Calculated properties

| Crystal | System | Method | Remark | Result |
|---|---|---|---|---|
| pristine TiN(100) | reaction [C11H19O2]* + Mo(CO)6 → [C11H19O2]Mo(CO)5* + CO at a full inhibitor layer of 2,2,6,6-tetramethyl-3,5-heptanedione (enol) (bound by Hthd → C11H19O2* + ½ H2; 1.7 per nm²), 1.78 nm² of surface per supercell | optB88-vdW//r2SCAN+rVV10 | not checked against measurements; from a constrained structure, not a true saddle; its electronic state is in doubt | activation energy Ea referenced to the adsorbed state 2.44 eV |
| a-HfO2 slab with 6.7 surface OH per nm² | reaction SiMe2(C2H4CF3)(NMe2) → SiMe2(C2H4CF3)* + NMe2* (SiMe2(C2H4CF3)(NMe2) = (dimethylamino)dimethyl(3,3,3-trifluoropropyl)silane), 1.19 nm² of surface per supercell | HSE06-D3(BJ)//r2SCAN+rVV10 | r2SCAN+rVV10 missed its lab check on barriers; one patch of a glass that a learned potential made; other bonds change too; the saddle covers only part of the step | activation energy Ea referenced to the adsorbed state 0.96 eV; ETS relative to the separated reactants -0.48 eV |
| methylated a-SiO2 (SiOCH model) with 2.8 Si-CH3 and 1.4 OH per nm² | reaction PhPO3H2 → C6H6O3P* + H* (by O-H scission, opening one of the surface's Si-O bonds; PhPO3H2 = phenylphosphonic acid), 1.45 nm² of surface per supercell | HSE06-D3(BJ)//r2SCAN+rVV10 | r2SCAN+rVV10 missed its lab check on barriers; a lower path may exist; one patch of a glass that a learned potential made; the slab may have a lower form | activation energy Ea referenced to the adsorbed state 1.83 eV |
| dimerized Si(100)-(2×1) surface saturated with one H atom per dimer atom | reaction C4H10O3P* + H2O → BuPO3H2 + OH* at a full inhibitor layer of butylphosphonic acid (bound by BuPO3H2 + H* → PC4H10O3* + H2; 5.1 per nm²), 1.18 nm² of surface per supercell | rev-vdW-DF2//r2SCAN+rVV10 | r2SCAN+rVV10 missed its lab check on layers' densities and losses | activation energy Ea referenced to the adsorbed state 0.94 eV; ETS relative to the separated reactants 0.58 eV; energy of the adsorbed products relative to the separated reactants -0.65 eV; overall reaction energy, separated reactants to separated products 0.55 eV; energy of desorption of the volatile product 1.20 eV |
| amorphous Si3N4 with 4.3×10¹⁴ cm⁻² NH2 and 4.3×10¹⁴ cm⁻² NH | reaction N-H* + Y(MeCp)3 → N-Y(MeCp)2* + MeCpH (Y(MeCp)3 = tris(methylcyclopentadienyl)yttrium), 1.16 nm² of surface per supercell | rev-vdW-DF2//r2SCAN+rVV10 | r2SCAN+rVV10 missed its lab check on barriers; its edge-sharing tetrahedra may be unusually reactive; one patch of a glass that a learned potential made; the reference surface relaxed to a lower form; the slab has a lower form | activation energy Ea referenced to the adsorbed state 1.16 eV; ETS relative to the separated reactants -0.16 eV |